Computed values

HSE06 on r2SCAN geometries gives β-Ga2O3 (C2/m) with Nb on 4.17% of the Ga sites (1.6×10²¹ cm⁻³) (periodic array of neutral dopants, site beside 6 O, at the undoped r2SCAN lattice, site symmetry m, no spin-orbit coupling) (remark: not checked against measurements; dopant states pin the Fermi level, so the carrier count is an estimate) a share of the conduction band edge on Nb of 5.2 % and a spin splitting of the conduction band edge (minority minus majority) of -0.012 eV. HSE06 on r2SCAN+rVV10 geometries gives 2H-WSe₂:Nb (P63/mmc, 12.5% W-site substitution, [Nb] = 2.0×10²¹ cm⁻³) (layered bulk, periodic dopants (q = 0), undoped r2SCAN+rVV10 cell, w/o SOC) (remark: not checked against measurements) a share of the conduction band edge on Nb of 3.2 % and a spin splitting of the conduction band edge (minority minus majority) of 0.019 eV. DFT-r2SCAN gives tetragonal SnO₂ (P42/mnm) with 4.17% of the Sn atoms replaced by Nb (1.1×10²¹ cm⁻³) (periodic dopants in the neutral charge state, lattice vectors of the r2SCAN-relaxed undoped host, spin-orbit effects omitted) (remark: not checked against measurements; dopant states pin the Fermi level, so the carrier count is an estimate) a share of the conduction band edge on Nb of 0.9 % and a spin splitting of the conduction band edge (minority minus majority) of 0.014 eV. LAK on r2SCAN geometries gives ZnO (P63mc) at a doping level of 2.6×10²¹ cm⁻³ (6.25% substitution of Zn by Nb) (periodic dopants in the neutral charge state, lattice vectors of the r2SCAN-relaxed undoped host, spin-orbit effects omitted) (remark: not checked against measurements) a share of the conduction band edge on Nb of 2.3 % and a spin splitting of the conduction band edge (minority minus majority) of 0.073 eV.